formula & space group & system & theory & remark & computed electronic band gap [eV] \\
\hline
Po2SO3 & Pn-3m & - & HSE06 & - & 1.13 \\
WSb2S & C2/m & (110) surface, 12.5 Å film & r2SCAN+SOC & doubtful: the gap is so narrow that the bands may be crossed or inverted & 0.03 \\
PtSiS & Pca21 & (100) surface, 8.6 Å film & EV93 & doubtful & 0.19 \\
HfTiMnRh & - & (110)-oriented film, thickness ≈ 9 Å, Cu substituted for the outermost Mn & HSE06 & - & 0.00 \\
SrPb2Te3 & P-3m1 & (11-20) surface, 11.5 Å film & r2SCAN & - & 1.15 \\
W4Mn (100) & I4/m & slab thickness = 6.9 Å & HISS & - & 0.00 \\
InGaAl2B2Sb6 & P1 & - & r2SCAN & - & 0.15 \\
ScAlInTe4 & Imma & - & PBEsol & - & 0.00 \\
CsKNa2Te2 (10-10) & P-3m1 & slab thickness = 4.6 Å & HSE06 & - & 1.59 \\
RbNaHgF6 (11-20) & P312 & slab thickness = 8.8 Å & r2SCAN & doubtful: the cells may differ in a second way, such as a distortion that only some of them made, so their differences needn't come from the stated change & 0.16 \\
InAl2GaP3As & Pm & - & GW (G0W0@HSE06) & - & 2.35 \\
KCNSe & P21/c & (010) surface, 7.5 Å film & HSE12 & - & 4.98 \\